DFT results

the transition state of the gas-phase reaction MoCl5 + Si(OH)(NH2)3 → Mo(OSi(NH2)3)Cl4 + HCl (doublet path; second reactant: a molecular model of a silanol on nitride; surface modeled: silicon nitride) was studied in ωB97X-D3(BJ) (remark: another of the model's groups binds in the highest saddle, which may lie too low), where its imaginary-mode wavenumber (magnitude) equals 517 cm-1, its r(Mo–N) for the extra bond linking the two reactants equals 2.23 Å, its Mayer bond order (MBO) of the additional Mo–N bond linking the reactants equals 0.61 and its Hirshfeld group charge Q of the atoms originating from the first reactant equals -0.22 e.
the transition state of the gas-phase abstraction Co(acac)2 + O → Co(CH3C(O)CHC(CH2)O)(acac) + OH (sextet path; acac: acetylacetonate) was studied in ωB97X-D3(BJ), where its imaginary-mode wavenumber (magnitude) equals 1564 cm-1, its r(Co–O) for the extra bond linking the two reactants equals 1.69 Å, its Mayer bond order (MBO) of the additional Co–O bond linking the reactants equals 1.46, its Hirshfeld group charge Q of the atoms originating from the first reactant equals 0.36 e and its net spin population on the first reactant fragment equals 4.31.
Within ωB97X-D3(BJ), the transition state for conversion of SiH3N(CH3)2 and HBr into SiH2BrN(CH3)2 and H2 by homogeneous vapor-phase protonolysis (singlet pathway) is found to have an imaginary-mode wavenumber (magnitude) of 583 cm-1, a r(Si–H) for the extra bond linking the two reactants of 1.85 Å, a Mayer bond order (MBO) of the additional Si–H bond linking the reactants of 0.20 and a Hirshfeld group charge Q of the atoms originating from the first reactant of 0.30 e.
Within ωB97X-D3(BJ), the transition state of the gas-phase ligand exchange SiH(N(CH3)2)3 + Si2H6 → SiH2(N(CH3)2)2 + CH3N(CH3)SiH2SiH3 (singlet pathway) is found to have an imaginary-mode wavenumber (magnitude) of 267 cm-1 and a Hirshfeld group charge Q of the atoms originating from the first reactant of 0.20 e.
Within ωB97X-D3(BJ), the transition state of the gas-phase protolysis Ti(CH3)2Cp2 + HCOOH → Ti(HCOO)(CH3)2Cp + CpH (singlet path) is found to have an imaginary-mode wavenumber (magnitude) of 1406 cm-1 and a Hirshfeld group charge Q of the atoms originating from the first reactant of 0.00 e.
Within ωB97X-D3(BJ), the transition state of the gas-phase protolysis Ta((CH3)3CN)(N(CH3)2)3 + (CH3)2NNH2 → Ta(CH3N(CH3)NH)((CH3)3CN)(N(CH3)2)2 + HN(CH3)2 (singlet pathway) is found to have an imaginary-mode wavenumber (magnitude) of 1252 cm-1 and a Hirshfeld group charge Q of the atoms originating from the first reactant of -0.10 e.
the transition structure for formation of MoO(CH3)Cl3 and Ga(CH3)2Cl via gas-phase ligand exchange of MoOCl4 with Ga(CH3)3 (singlet pathway) was studied in ωB97X-D3(BJ), where its imaginary-mode wavenumber (magnitude) equals 93 cm-1 and its Hirshfeld group charge Q of the atoms originating from the first reactant equals -0.04 e.
the transition structure for formation of WBr4Cl and SiH2BrCl via gas-phase ligand exchange of WBr5 with SiH2Cl2 (on the doublet surface) was studied in ωB97X-D3(BJ), where its imaginary-mode wavenumber (magnitude) equals 131 cm-1, its Hirshfeld group charge Q of the atoms originating from the first reactant equals 0.03 e and its net spin population on the first reactant fragment equals 0.96.
the CrO2Cl2 + NH3 → Cr(NH2O)(OH)Cl2 addition transition state in the gas phase (2-step reaction in the singlet state, step 1) was studied in ωB97X-D3(BJ) (remark: spin-contaminated), where its imaginary-mode wavenumber (magnitude) equals 1326 cm-1, its r(Cr–N) for the extra bond linking the two reactants equals 3.00 Å, its Mayer bond order (MBO) of the additional Cr–N bond linking the reactants equals 0.15, its r(O–N) for the extra bond linking the two reactants equals 1.75 Å, its Mayer bond order (MBO) of the additional O–N bond linking the reactants equals 0.56 and its Hirshfeld group charge Q of the atoms originating from the first reactant equals -0.46 e.
Within ωB97X-D3(BJ), the transition state of the gas-phase protolysis Sc(Me-amd)Cp2 + HI → Sc(Me-amd)CpI + CpH (singlet path; Me-amd: N,N'-dimethylacetamidinate) is found to have an imaginary-mode wavenumber (magnitude) of 867 cm-1 and a Hirshfeld group charge Q of the atoms originating from the first reactant of 0.09 e.
Within ωB97X-D3(BJ), the transition state of the gas-phase protolysis SiF4 + H2O2 → SiF3OOH + HF (singlet path) is found to have an imaginary-mode wavenumber (magnitude) of 787 cm-1 and a Hirshfeld group charge Q of the atoms originating from the first reactant of -0.17 e.
Within ωB97X-D3(BJ), the gas-phase protonolysis TS for RhCl3 + CH3C(O)OH → Rh(CH3C(O)O)Cl2 + HCl (reaction in the triplet state) is found to have an imaginary-mode wavenumber (magnitude) of 595 cm-1, a Hirshfeld group charge Q of the atoms originating from the first reactant of 0.03 e and a net spin population on the first reactant fragment of 1.85.
Within ωB97X-D3(BJ), the transition state of the gas-phase ligand exchange SiH2I2 + Al(N(CH3)2)3 → SiHI2N(CH3)2 + AlH(N(CH3)2)2 (singlet pathway) is found to have an imaginary-mode wavenumber (magnitude) of 91 cm-1, a r(Si–Al) for the extra bond linking the two reactants of 2.92 Å, a Mayer bond order (MBO) of the additional Si–Al bond linking the reactants of 0.15 and a Hirshfeld group charge Q of the atoms originating from the first reactant of -0.03 e.
Within ωB97X-D3(BJ), the transition state of the gas-phase oxidative addition Ir(C2H4)(acac) + CH3CH2I → Ir(C2H4)(C2H5)(acac)I (singlet path; acac: acetylacetonate) is found to have an imaginary-mode wavenumber (magnitude) of 333 cm-1 and a Hirshfeld group charge Q of the atoms originating from the first reactant of -0.16 e.
Within ωB97X-D3(BJ), the transition state of the gas-phase protolysis HfF4 + HBr → HfBrF3 + HF (singlet path) is found to have an imaginary-mode wavenumber (magnitude) of 494 cm-1 and a Hirshfeld group charge Q of the atoms originating from the first reactant of -0.06 e.
Within ωB97X-D3(BJ), the transition state of the gas-phase silylation TaH3Cp2 + Si2H6 → TaH2(SiH3)Cp2 + SiH4 (singlet pathway) is found to have an imaginary-mode wavenumber (magnitude) of 216 cm-1, a r(Ta–Si) for the extra bond linking the two reactants of 2.99 Å, a Mayer bond order (MBO) of the additional Ta–Si bond linking the reactants of 0.37 and a Hirshfeld group charge Q of the atoms originating from the first reactant of 0.20 e.
Within B3LYP-D4/C-PCM, the second transition state in the aqueous cleavage of the Zn-O bond of Zn(OH)(H2O)2-OGa(OH)2(H2O) (a cluster model of an oxide of In, Ga, Zn or Sn, such as IGZO or ITO) by HF (3 further explicit waters, etchant at 1 mol/L, a path on which the metal first binds the new group; at this point: Zn-O breaks) is found to have an abs(ν_imag) of 82 cm-1.
the transition state of the gas-phase abstraction Ru(MeCp)2 + H → Ru(cyclo[C(CH2)CHCHCHCH])(MeCp) + H2 (on the doublet surface) was studied in ωB97X-D3(BJ), where its imaginary-mode wavenumber (magnitude) equals 1433 cm-1, its Hirshfeld group charge Q of the atoms originating from the first reactant equals 0.02 e and its net spin population on the first reactant fragment equals 0.59.
Within ωB97X-D3(BJ), the transition structure for formation of Si(CH2CH3)(OCH3)3 and Zn(C2H5)(CH3O) via gas-phase ligand exchange of Si(OCH3)4 with Zn(C2H5)2 (singlet pathway) is found to have an imaginary-mode wavenumber (magnitude) of 162 cm-1, a r(Si–Zn) for the extra bond linking the two reactants of 2.56 Å, a Mayer bond order (MBO) of the additional Si–Zn bond linking the reactants of 0.14, a r(O–Zn) for the extra bond linking the two reactants of 2.24 Å, a Mayer bond order (MBO) of the additional O–Zn bond linking the reactants of 0.18 and a Hirshfeld group charge Q of the atoms originating from the first reactant of -0.09 e.
the second transition state in the aqueous cleavage of the Nb-N bond of NbO(OH)2-NHNbO(OH)2 (a cluster model of the oxidised surface of a nitride of Nb) by H2O2 (keeping its O-O bond) (3 further explicit waters, etchant at 1 mol/L, a path on which the metal first binds the new group; at this point: H transfer) was studied in B3LYP-D4/C-PCM, where its abs(ν_imag) equals 154 cm-1.
the transition state of the gas-phase oxidative addition RuCl2(CO)2 + H2O → RuH(OH)Cl2(CO)2 (singlet path) was studied in ωB97X-D3(BJ), where its imaginary-mode wavenumber (magnitude) equals 945 cm-1 and its Hirshfeld group charge Q of the atoms originating from the first reactant equals 0.08 e.
Within ωB97X-D3(BJ), the gas-phase protonolysis TS for Zn(C2H5)2 + (CH3)3CNH2 → Zn((CH3)3CNH)(C2H5) + C2H6 (singlet pathway) is found to have an imaginary-mode wavenumber (magnitude) of 1612 cm-1, a r(Zn–H) for the extra bond linking the two reactants of 1.87 Å, a Mayer bond order (MBO) of the additional Zn–H bond linking the reactants of 0.14 and a Hirshfeld group charge Q of the atoms originating from the first reactant of 0.03 e.
the transition state of the gas-phase ligand exchange Sn(C2H5)Cl3 + Zn(C2H5)2 → Sn(C2H5)2Cl2 + Zn(C2H5)Cl (singlet path) was studied in ωB97X-D3(BJ), where its imaginary-mode wavenumber (magnitude) equals 111 cm-1, its r(Cl–Zn) for the extra bond linking the two reactants equals 2.77 Å, its Mayer bond order (MBO) of the additional Cl–Zn bond linking the reactants equals 0.16 and its Hirshfeld group charge Q of the atoms originating from the first reactant equals -0.01 e.
TS(Mo(CH2CHCHCH2)2 + H2 → MoH2(CH2CHCHCH2)2, gas-phase oxidative addition) (on the triplet potential energy surface, elementary step 1 of 2) was studied in ωB97X-D3(BJ), where its imaginary-mode wavenumber (magnitude) equals 138 cm-1, its Hirshfeld group charge Q of the atoms originating from the first reactant equals -0.03 e and its net spin population on the first reactant fragment equals 1.93.
the transition state of the gas-phase ligand exchange Pt(CH3)2(cod) + SiH(CH3)3 → PtH(CH3)(cod) + Si(CH3)4 (singlet path, step 2 of 2; cod: 1,5-cyclooctadiene) was studied in ωB97X-D3(BJ), where its imaginary-mode wavenumber (magnitude) equals 128 cm-1, its r(Pt–Si) for the extra bond linking the two reactants equals 2.52 Å, its Mayer bond order (MBO) of the additional Pt–Si bond linking the reactants equals 0.38 and its Hirshfeld group charge Q of the atoms originating from the first reactant equals 0.08 e.
Within ωB97X-D3(BJ), the transition state of the gas-phase protolysis Ga(C2H5)3 + CH3C(O)OH → Ga(CH3C(O)O)(C2H5)2 + C2H6 (singlet path) is found to have an imaginary-mode wavenumber (magnitude) of 1188 cm-1 and a Hirshfeld group charge Q of the atoms originating from the first reactant of 0.01 e.
Within ωB97X-D3(BJ), the transition state for conversion of CrO2Cl2 and CH3OH into CrO2(CH3O)Cl and HCl by homogeneous vapor-phase protonolysis (singlet pathway) is found to have an imaginary-mode wavenumber (magnitude) of 823 cm-1 and a Hirshfeld group charge Q of the atoms originating from the first reactant of -0.11 e.
Within ωB97X-D3(BJ), the transition state of the gas-phase insertion SiH2Cl2 + GeH2 → GeH2ClSiH2Cl (singlet path) is found to have an imaginary-mode wavenumber (magnitude) of 164 cm-1 and a Hirshfeld group charge Q of the atoms originating from the first reactant of -0.03 e.
the transition structure for formation of SnCl3F and SiClF3 via gas-phase ligand exchange of SnCl4 with SiF4 (singlet pathway) was studied in ωB97X-D3(BJ), where its imaginary-mode wavenumber (magnitude) equals 48 cm-1 and its Hirshfeld group charge Q of the atoms originating from the first reactant equals 0.20 e.
Within ωB97X-D3(BJ), the transition state of the gas-phase protolysis NbHF4 + H2 → NbH2F3 + HF (singlet path) is found to have an imaginary-mode wavenumber (magnitude) of 764 cm-1, a r(Nb–H) for the extra bond linking the two reactants of 2.03 Å, a Mayer bond order (MBO) of the additional Nb–H bond linking the reactants of 0.20 and a Hirshfeld group charge Q of the atoms originating from the first reactant of -0.04 e.
the transition structure for formation of RuH2F3 and SiH3F via gas-phase ligand exchange of RuHF4 with SiH4 (on the quartet potential energy surface) was studied in ωB97X-D3(BJ), where its imaginary-mode wavenumber (magnitude) equals 221 cm-1, its r(Ru–Si) for the extra bond linking the two reactants equals 2.97 Å, its Mayer bond order (MBO) of the additional Ru–Si bond linking the reactants equals 0.20, its Hirshfeld group charge Q of the atoms originating from the first reactant equals -0.06 e and its net spin population on the first reactant fragment equals 2.76.
Within ωB97X-D3(BJ), the transition state of the gas-phase reaction Hf(CH3O)(MeCp)2(CH3) + SiH(NH2)3 → HfH(CH3O)(MeCp)(CH3) + Si(NH2)3(cyclo[C(CH3)CHCHCHCH]) (singlet path; second reactant: a molecular model of a hydride on nitride; surface modeled: silicon nitride) (remark: another of the model's groups binds in the highest saddle, which may lie too low) is found to have an imaginary-mode wavenumber (magnitude) of 188 cm-1, a r(Hf–Si) for the extra bond linking the two reactants of 3.08 Å, a Mayer bond order (MBO) of the additional Hf–Si bond linking the reactants of 0.22, a r(Hf–N) for the extra bond linking the two reactants of 2.31 Å, a Mayer bond order (MBO) of the additional Hf–N bond linking the reactants of 0.53 and a Hirshfeld group charge Q of the atoms originating from the first reactant of -0.02 e.